## C₅H₁₁NO in #14
r2SCAN+rVV10 shifted to the HSE06 gap results
onset of direct absorption at 1 per μm: 6.85 eV
calculated onset above band gap: 0.03 eV
onset of direct absorption at 10 per μm: 7.15 eV
direct absorption at 589 nm: 0.00 per μm
efficiency of an ideal solar cell 0.5 μm thick by direct absorption: 0.0 %